According to LDA, V2K2Br5Cl [Amm2, no. 38] (remark: not the ground state; doubtful: it includes the strain energy of another functional's geometry) has a formation energy of -1.48 eV atom⁻¹. According to LDA, Sn2Pd [Fm-3m, no. 225] has an electronic density of states near the Fermi level (within about 0.2 eV) of 0.377 states/eV per atom, an average vF of 9.715 10⁵ m/s, an isotropic shear modulus μ (Hill approximation) of 23.96 GPa, a VRH Young's modulus of 66.63 GPa, an elastic stiffness c11 of 137.7 GPa and an elastic stiffness c12 of 83.10 GPa.